Simulation summary

Zr3CN2 (P-3m1), +1.5% biaxial strain in the (11-20) plane, other dimensions held by DFT (PBEsol) => density of states N(E) averaged over approximately E_F ± 0.2 eV 0.319 states/eV per atom, ΔE vs. the undeformed cell 9.909 meV atom⁻¹, mean in-plane stress σ_∥ (positive = tensile) 8.585 GPa
GeBi2Te4 (R-3m) by DFT (LDA) => density of states N(E) averaged over approximately E_F ± 0.2 eV 0.256 states/eV per atom
WMoP2Br2 (P-6m2), at 1 GPa by r2SCAN+rVV10 => density of states N(E) averaged over approximately E_F ± 0.2 eV 0.895 states/eV per atom
LiHg3 (#194), +2.4% equibiaxial strain in (0001) by WC => density of states N(E) averaged over approximately E_F ± 0.2 eV 0.279 states/eV per atom